formula	case	theory	remark	result
amorphous TiO2 with 4.1 OH/nm²	reaction O-H* + Ru(EtCp)(NC4H4) → O-Ru(NC4H4)* + EtCpH (Ru(EtCp)(NC4H4) = (ethylcyclopentadienyl)(pyrrolyl)ruthenium), in-plane cell area 1.46 nm²	rev-vdW-DF2//r²SCAN+rVV10	r2SCAN+rVV10 missed its lab check on barriers; one patch of a glass that a learned potential made; the saddle may be that of another motion	surface reaction barrier starting from the adsorbed state 1.86 eV; transition-state energy relative to the separated reactants 0.32 eV
amorphous 2:3:1 indium-gallium-zinc oxide	O atom (bonded to 2 Ga and 1 Zn at 1.81 to 1.95 Å), defect-free quenched configuration #2	HSE06 on r²SCAN geometries	such values missed their lab check; a learned potential made the glass	¹⁷O quadrupolar coupling constant C_Q 4.36 MHz
gas-phase ligand exchange Rh(acac)(cod) + Al(CH3)3 → Rh(CH3)(cod) + Al(acac)(CH3)2	acac: acetylacetonate, cod: 1,5-cyclooctadiene	r²SCAN-D4//ωB97X-D3(BJ)	not checked against measurements	molar reaction enthalpy ΔrH at T = 298 K -54.2 kJ mol⁻¹
tetragonal (P42/nmc) Hf0.5Zr0.5O2:Zn with Zn at a cation-site fraction of 9.38% and compensating V_O at an O-site fraction of 4.69%	cell and ions relaxed to zero stress, single Zr15Hf14Zn3O61 SQS cell	r²SCAN+rVV10	the tetragonal cell is distorted, and is tetragonal only on average	effective coordination number of oxygen 3.4; mean O bond length 2.132 angstrom